Q: What does PET-OMat, anharmonic (SCPH) (on a structure that the potential relaxed and DFT didn't) give for Bi₂Ni₅O₁₂ [No. 12] (temperature: 300)?
A: The lowest static mode wavenumber in the superlattice at 300 K from SCPH using a machine-learned force field is 51 cm^-1, the static-limit frequency of the lowest-lying mode that doubles the unit cell, from SCPH at 300 K with a machine-learned force field is 56 cm^-1, the anharmonicity measure σ^A at 300 K (SCPH, MLIP) is 0.25, the F_vib(300 K, SCPH, MLIP) is 34.3 meV atom⁻¹ and the SCPH stabilisation temperature with a machine-learned force field is 0.0 K.

Q: What does PET-MAD, anharmonic (SCPH), on a structure that the potential relaxed and DFT didn't give for CsAsF₆ [No. 156] (temperature: 300)?
A: The lowest static mode wavenumber in the superlattice at 300 K from SCPH using a machine-learned force field is 15 cm^-1, the static-limit frequency of the lowest-lying mode that doubles the unit cell, from SCPH at 300 K with a machine-learned force field is 15 cm^-1, the static frequency of the lowest Γ-point optical phonon, if polar, at 300 K from SCPH with a machine-learned potential is 21 cm^-1, the anharmonicity score σ^A with quantum zero-point fluctuations at 300 K from SCPH using an MLIP is 0.30, the F_vib(300 K, SCPH, MLIP) is 6.0 meV atom⁻¹ and the SCPH stabilisation temperature with a machine-learned force field is 0.0 K.

Task: estimate the PET-MAD, anharmonic (SCPH) (on a structure that the potential relaxed and DFT didn't) result for NaPaO₃ [No. 204] (temperature: 300).
Answer: lowest static mode wavenumber in the superlattice at 300 K from SCPH using a machine-learned force field 47 cm^-1, static-limit frequency of the lowest-lying mode that doubles the unit cell, from SCPH at 300 K with a machine-learned force field 61 cm^-1, static frequency of the lowest Γ-point optical phonon, if polar, at 300 K from SCPH with a machine-learned potential 78 cm^-1, anharmonicity measure σ^A at 300 K (SCPH, MLIP) 0.22, F_vib(300 K, SCPH, MLIP) 10.1 meV atom⁻¹ and SCPH stabilisation temperature with a machine-learned force field 0.0 K